## tetragonal ordered Cd<sub>0.5</sub>Zn<sub>0.5</sub>S in P-4m2, -4.5% biaxial strain in (001), no Poisson relaxation
PBE results
static dielectric constant: 8.9

## orthorhombic ZrO<sub>2</sub> in Pbcn
PBE results
static dielectric constant: 29.2
experiment: ZrO2 (phase not stated): static permittivity = 25 (gate dielectric)

## rhombohedral WS<sub>2</sub>, under an applied pressure of 1.5 GPa
PBE+D3(BJ) results
static dielectric constant: 12.3

## rock-salt BaTe
r2SCAN results
static dielectric constant: 11.5

## rosiaite-type CaSb<sub>2</sub>O<sub>6</sub>, under uniaxial strain of +2.25% in the [1-100] direction
PBEsol results
static dielectric constant: 9.7

## monoclinic SnPtS<sub>2</sub>Se<sub>2</sub> in Pm
PBE+D3(BJ) results
remark: doubtful
static dielectric constant: 22.2

## tetragonal HfO<sub>2</sub> in P4<sub>2</sub>/nmc
PBE results
static dielectric constant: 136.6
experiment: HfO2 (phase not stated): static permittivity = 25 (298 K)

## orthorhombic ordered WS<sub>0.5</sub>Se<sub>1.5</sub> in Pmn2<sub>1</sub>, biaxial ε<sub>∥</sub> = -2.25%, (001) plane
PBE+D3(BJ) results
remark: doubtful
static dielectric constant: 13.0